First-principles data

CuZnBi [F-43m], (110) surface, 4.4 Å film; HISS (remark: doubtful: it includes the strain energy of another functional's geometry); surface energy 0.22 J/m2
C2CaRhRu(100) slab [#119], 7.4 Å thick; DFT-HSE06 (remark: doubtful: it includes the strain energy of another functional's geometry); surface energy 1.25 J/m2
GaNiY(010) slab [#62], 4.2 Å thick; DFT-PBEsol; surface energy 1.51 J/m2
alpha-gallium sesquioxide(0001) slab [#167], 9.0 Å thick; r²SCAN+D3(BJ) (remark: doubtful: it includes the strain energy of another functional's geometry); surface energy 1.73 J/m2
AuPdSb2Sn6(100) slab [#5], 11.6 Å thick; DFT-r2SCAN (remark: doubtful: the cells may differ in a second way, such as a distortion that only some of them made, so their differences needn't come from the stated change); surface energy 0.33 J/m2
hcp Ba [P63/mmc], (10-10) surface, 15.0 Å film; DFT (LDA); surface energy 0.44 J/m2
GeIrLa(001) slab [#198], 6.5 Å thick; vdW-DF2 (remark: doubtful: it includes the strain energy of another functional's geometry); surface energy 1.08 J/m2
As2AuCs5(11-20) slab [#166], 15.3 Å thick; DFT-PBEsol; surface energy 0.27 J/m2
La3Ga2Ge4 [C2/m], (110) surface, 12.0 Å film; PET-MAD-S 1.6 (machine-learned potential); surface energy 0.79 J/m2
Hf2In3Zr(010) slab [#65], 13.1 Å thick; WC (remark: doubtful: it includes the strain energy of another functional's geometry); surface energy 1.48 J/m2
Co2Ga4Zr3(110) slab [#12], 14.9 Å thick; DFT-r2SCAN; surface energy 1.91 J/m2
Cd2CuInS4(100) slab [#121], 5.6 Å thick; DFT-PBEsol; surface energy 0.85 J/m2
CF2N2Sr2(10-11) slab [#164], 9.6 Å thick; DFT-r2SCAN; surface energy 0.41 J/m2
Zr4N5 [C2/m], (001) surface, 6.8 Å film; r²SCAN+rVV10; surface energy 1.63 J/m2
ordered In0.5Al0.5As0.5Sb0.5(11-20) slab [#156], 6.5 Å thick; CHGNet 0.3.0 (machine-learned potential); surface energy 0.22 J/m2
AlAu3Pd4(100) slab [#139], 4.1 Å thick; PET-OMat-S (machine-learned potential); surface energy 1.15 J/m2
TiIrCoGe [I-4m2], (100) surface, 3.8 Å film; mBEEF (remark: doubtful: it includes the strain energy of another functional's geometry); surface energy 2.04 J/m2
Au2V3(110) slab [#139], 8.6 Å thick; DFT-HSE06 (remark: doubtful: it includes the strain energy of another functional's geometry); surface energy 1.79 J/m2
SrMgAu5 [I-4m2], (100) surface, 7.1 Å film; HSE12 (remark: doubtful: it includes the strain energy of another functional's geometry); surface energy 0.90 J/m2
CdZn4O5 [I-4], (100) surface, 11.0 Å film; DFT-PBEsol; surface energy 1.40 J/m2
Mn2S4Ti(110) slab [#12], 9.4 Å thick; DFT-HSE06 (remark: doubtful: it includes the strain energy of another functional's geometry); surface energy 0.13 J/m2
RhS2Te(11-20) slab [#166], 3.5 Å thick; DFT-PBEsol; surface energy 0.54 J/m2
AgOSeY(11-20) slab [#166], 9.9 Å thick; HISS (remark: doubtful: it includes the strain energy of another functional's geometry); surface energy 0.54 J/m2
AlMg3Y3Zn2(10-10) slab [#189], 13.1 Å thick; DFT-PBEsol; surface energy 1.31 J/m2
GeNb3Si2Ti3(10-10) slab [#189], 5.9 Å thick; SG4 (remark: doubtful: it includes the strain energy of another functional's geometry); surface energy 2.89 J/m2
MgPb3S3Se(010) slab [#8], 8.2 Å thick; DFT-r2SCAN; surface energy 0.33 J/m2
Cd2IP3(010) slab [#15], 13.9 Å thick; BEEF-vdW (remark: doubtful: it includes the strain energy of another functional's geometry); surface energy 0.75 J/m2
CoInNiSb(100) slab [#4], 4.9 Å thick; DFT-PBEsol; surface energy 0.93 J/m2
ordered Cd0.2Hg0.8Se0.6Te0.4(100) slab [#44], 8.9 Å thick; PET-OMat-S (machine-learned potential); surface energy 0.12 J/m2
Pd2Se2Y7(010) slab [#44], 15.2 Å thick; DFT-PBEsol; surface energy 1.48 J/m2
Fr2Ni3Te4(110) slab [#69], 8.6 Å thick; BEEF-vdW (remark: doubtful: it includes the strain energy of another functional's geometry); surface energy 0.50 J/m2
AsPtSb(001) slab [#198], 9.3 Å thick; N12-SX (remark: doubtful: it includes the strain energy of another functional's geometry); surface energy 1.07 J/m2